Y6SbTe3Se2 in C2/m | r2SCAN+rVV10 | 11 component of the elastic stiffness tensor in Voigt notation 115 GPa | 12 component of the elastic stiffness tensor in Voigt notation 40.7 GPa | 13 component of the elastic stiffness tensor in Voigt notation 55.2 GPa | 22 component of the elastic stiffness tensor in Voigt notation 116 GPa | 23 component of the elastic stiffness tensor in Voigt notation 57.3 GPa | 33 component of the elastic stiffness tensor in Voigt notation 102 GPa
La3Pt4Ga2 in C2/m | r²SCAN | 11 component of the elastic stiffness tensor in Voigt notation 109 GPa | 12 component of the elastic stiffness tensor in Voigt notation 105 GPa | 13 component of the elastic stiffness tensor in Voigt notation 78.4 GPa | 22 component of the elastic stiffness tensor in Voigt notation 146 GPa | 23 component of the elastic stiffness tensor in Voigt notation 107 GPa | 33 component of the elastic stiffness tensor in Voigt notation 105 GPa